Computed values

(0001)-oriented β-Si3N4 covered by NH2 and NH species at respective areal densities of 6.0 and 6.0 per nm², etch step (*N)SnF3 + HF(g) → *NH + SnF4(g) (HF breaking the last Sn-N back bond; once the site has reacted with 2 HF; Sn in place of the reacting Si atom; the site also has a dative bond to *NH; the site also has a dative bond to *NH2), 1.50 nm² cell by r2SCAN+rVV10 → product N-H bond length (new bond) 1.02 angstrom
amorphous InGaZnO4 cooled from the melt at 3 K/ps, O atom (bonded to 2 In and 1 Zn; 3.49 Å from the defect) at an O vacancy holding one H (charge -1; as H on metal; the missing O was bonded to 2 Ga and 2 Zn; nearest metals Zn at 1.3 Å, Zn at 1.6 Å, Ga at 2.3 Å, In at 2.8 Å and Ga at 3.2 Å) by r²SCAN (remark: not checked against measurements; a learned potential made the glass; it may ionize in a larger cell; metals trap two of the electrons, and in HSE06 such forms are almost never as stable as charge +1; without the cell's charged background, about 0.2 eV higher per unit of positive charge; with the core hole its sign may differ) → initial-state oxygen 1s core-electron binding energy minus its mean value in the film without defects -0.19 eV, initial-state contribution to the O 1s binding energy shift, referenced to the same atom with no defect present -0.22 eV
gas-phase reaction Mo(CO)5 + SiH3NHSiH3 → MoH(N(SiH3)2)(CO)5, second reactant: a molecular model of an imide bridge; surface modeled: silicon nitride by transition-state theory with Eckart tunneling on ωB97M-V//ωB97X-D3(BJ) (remark: not checked against measurements) → log10 of the high-pressure-limit rate constant (cm³ molecule⁻¹ s⁻¹) at 100 °C -26.5, log10 of the high-pressure-limit rate constant (cm³ molecule⁻¹ s⁻¹) at 200 °C -24.2, log10 of the high-pressure-limit rate constant (cm³ molecule⁻¹ s⁻¹) at 300 °C -22.6, log10 of the high-pressure-limit rate constant (cm³ molecule⁻¹ s⁻¹) at 400 °C -21.5
NiSi(010) surface step SiHI3(ad) → SiHI2(ad) + I(ad) (Ni/Si-terminated, cell edges b < a < c) by rev-vdW-DF2 (remark: a reactant or product has no intact minimum) → dTS(Si-I), breaking bond 3.33 angstrom, modulus of the imaginary harmonic frequency of the transition structure on a rigid slab 35 cm^-1, net Bader charge of the adsorbate at the transition state -0.54 e
gaseous Pt(OH)2, name: dihydroxoplatinum by binary-encounter-Bethe (BEB) theory on Hartree-Fock orbitals with an ωB97M-V threshold (remark: not checked against measurements; its ionization threshold is unsure; Hartree-Fock's electronic state may differ from DFT's; a ground state's spin is unsure) → electron-impact ionisation rate coefficient for Maxwellian electrons at kT = 2 eV 1.3e-16 m³/s, electron-impact ionisation rate coefficient for Maxwellian electrons at kT = 3 eV 1.2e-15 m³/s, electron-impact ionisation rate coefficient for Maxwellian electrons at kT = 5 eV 9.2e-15 m³/s, electron-impact ionisation rate coefficient for Maxwellian electrons at kT = 10 eV 5.3e-14 m³/s
monoclinic zirconia (P21/c), substitutional osmium on the zirconium site, net spin 1 μB at charge -1 and 0 μB at charge -2 by HISS (remark: this method missed its lab check) → ε(-2/-1) − Ev 5.23 eV, Ec − ε(-2/-1) 0.91 eV
gaseous AsHMe⁺, singlet, cation of: hydrido(methyl)arsenic by ωB97X-D3(BJ) → zero-point energy 1.159 eV, lowest harmonic frequency 113 cm^-1, largest harmonic wavenumber 3205 cm^-1
cubic zinc-blende GaN with 25% of the cations substituted by Zn and 25% by Si, stress-free, one quasi-random Ga24Zn12Si12N48 cell by r2SCAN+rVV10 (remark: not checked against measurements) → unit-cell dimension a 4.424 angstrom